{"compound": "Sr3Bi2", "space_group": "P-3m1", "method": "HSEsol", "theoretical lowest direct bandgap [eV]": 0.632, "relative energy vs. the R-3 polymorph [meV per atom]": 30.13}
{"compound": "trigonal Mn2Co3Ge", "space_group": "#164", "system": "6 GPa", "method": "MS-PBEl", "theoretical band-gap energy [eV]": 0.00}
{"compound": "hexagonal TaRh3", "space_group": "#194", "method": "SG4", "density of electronic states g(E) within roughly 0.2 eV on either side of the Fermi level [states/eV per atom]": 0.641}
{"compound": "orthorhombic MgIn2SiSn2", "space_group": "#72", "method": "PBEsol", "density of electronic states g(E) within roughly 0.4 eV on either side of the Fermi level [states/eV per atom]": 0.392}